Calculated properties

At the DFT-LDA level, wurtzite-structure Al0.67Sc0.33N containing 8.33 at.% calcium and 8.33 at.% titanium relative to total cations (no applied stress, one SQS realization with cell contents Al24Sc16Ti4Ca4N48) (remark: the same calculation in r2SCAN+rVV10 missed its lab check; functionals disagree widely) shows a thickness coupling coefficient kt² of 49.1 %. According to r2SCAN+rVV10, wurtzite-structure GaN containing 8.33 at.% strontium and 8.33 at.% zirconium relative to total cations (no applied stress, one SQS realization with cell contents Ga40Sr4Zr4N48) (remark: not checked against measurements) has a thickness coupling coefficient kt² of 2.5 %. At the HSE level, wurtzite-structure GaN containing 4.17 at.% calcium and 4.17 at.% tin relative to total cations (no applied stress, one SQS realization with cell contents Ga44Ca2Sn2N48) (remark: not checked against measurements) shows a thickness coupling coefficient kt² of 2.1 %. According to r2SCAN+rVV10, wurtzite ZnO with 4.17% Li on the cation sublattice compensated by V_O on 2.08% of O sites (no applied stress, one SQS realization with cell contents Zn46Li2O47) (remark: not checked against measurements) has a thickness coupling coefficient kt² of 8.9 %. At the r2SCAN+rVV10 level, wurtzite-structure ZnO with 8.33% of its cation sites occupied by Be ((0001) film, in-plane biaxial strain +3%, a single quasi-random Zn44Be4O48 configuration) (remark: not checked against measurements) shows a thickness coupling coefficient kt² of 17.0 %. According to DFT-LDA, wurtzite ZnO with Na on 25% of the cation sites and Al on 25% of the cation sites (stress-free, one quasi-random Zn24Na12Al12O48 cell) (remark: not checked against measurements) has a thickness coupling coefficient kt² of 12.7 %.